{"formula": "GeSnO4", "sg": "I41md", "xc": "WC", "atomic volume [Å³/atom]": 11.2}
{"formula": "BiCu4Ag2AsSe8", "sg": "Amm2", "xc": "HSE06", "atomic volume [Å³/atom]": 24.1}